Calculated properties

## zinc-blende SiC, Bi-on-Si substitution, charge +1
HSE06 results
remark: from a small supercell, whose images affect the defect strongly
distance from Bi to C (the 4 nearest C): 2.13 Å
stretching force constant between Bi and C (the 4 nearest C): 13.9 eV/Å²